FeSrGe (P4/nmm) / r2SCAN+SOC / MAE density: 0.16 MJ/m³ / magnetic anisotropy energy (MAE): 0.065 meV per magnetic atom
Li3AgNp2Se6 (C2/m) / r2SCAN meta-GGA / average QTAIM charge of Li: 0.91 e / average QTAIM charge of Ag: 0.41 e / average QTAIM charge of Np: 1.91 e / average QTAIM charge of Se: -1.16 e
Au₂Pd₁₅La₂ (R-3m) / r2SCAN meta-GGA / electric field gradient V_zz at Au: 10.4 ×10²¹ V/m² / electric field gradient asymmetry η at the gold nucleus: 0.00
Ba3Ca2Si2N6 (C2/c) / r2SCAN+SOC / undoped Seebeck coefficient at 900 K in the density-of-states scattering model: -1074 μV K⁻¹
AuMg₁₁Ba (C2/m) / r2SCAN meta-GGA / electric field gradient V_zz at Au: -4.28 ×10²¹ V/m² / electric field gradient asymmetry η at the gold nucleus: 0.24
Zn₈Pt₂Ni (Immm) / r2SCAN meta-GGA / electric field gradient V_zz at Pt: 9.90 ×10²¹ V/m² / electric field gradient asymmetry η at the platinum nucleus: 0.55
BaNiIrGa (R3m) / r2SCAN meta-GGA / electric field gradient V_zz at Ir: 10.6 ×10²¹ V/m² / electric field gradient asymmetry η at the iridium nucleus: 0.00 / magnitude of C_Q(Ir): 210 MHz / highest nuclear quadrupole resonance frequency of iridium: 105 MHz
IrLiNa₂O₄ (P2/m), 193Ir Mössbauer parameters / r2SCAN meta-GGA / iridium quadrupole splitting Δ: -2.26 mm/s / electric field gradient V_zz at Ir: -14.0 ×10²¹ V/m² / electric field gradient asymmetry η at the iridium nucleus: 0.51
wurtzite-derived Mg₂PN₃, Sc dopant on a Mg site (Sc_Mg) / r2SCAN with HSE06 band edges / luminescence band width at 300 K for capture of a hole by the defect with charge 0: 0.63 eV
monolayer SnS on TiN(110) / r2SCAN+rVV10 (remark: the sheet didn't stay whole) / height of the monolayer above the substrate surface: 1.991 Å
PtHoGe (Pnma) / r2SCAN meta-GGA / electric field gradient V_zz at Pt: 15.0 ×10²¹ V/m² / electric field gradient asymmetry η at the platinum nucleus: 0.23
Np₃LaK₄S₈ (R-3m) / r2SCAN+rVV10 shifted to the HSE06 gap / calculated absorption onset energy minus bandgap: 0.07 eV / direct absorption edge (α = 10 μm⁻¹): 2.27 eV / direct absorption coefficient at 589 nm: 6.6 per μm / limiting efficiency of a 0.5-micrometre-thick solar cell based on the direct absorption spectrum: 25.9 %
TiN(001) on LiCl(001) (rock salt structure) / r2SCAN+rVV10 (remark: this method failed a lab check: a work of adhesion's change between two substrates) / work of separation: 0.37 J/m^2
Lu₂EuSe₄ (Pnma) / r2SCAN+U / antiferromagnetic transition temperature: 5.8 K / mean-field ordering temperature: 10 K / Weiss temperature: 5.7 K / magnon bandwidth: 1.3 meV / spin-wave velocity along the fastest direction: 0.21 km s⁻¹ / magnon velocity (minimum): 0.09 km s⁻¹
Sc₀.₇Hf₀.₃O₁.₆₅–GaN interface / r2SCAN meta-GGA (remark: a learned potential made the glass) / dielectric layer mass density: 5.590 g/cc / high-frequency dielectric constant of the insulator: 4.189
Ta₆ScCl₁₈ (R-3) / r2SCAN meta-GGA / conduction-band density-of-states effective mass: 12 m0 / electron effective density of states (Nc) at 300 K: 1.1e+21 cm^-3 / hole density-of-states effective mass: 10 m0 / VB effective density of states at 300 K: 8e+20 cm^-3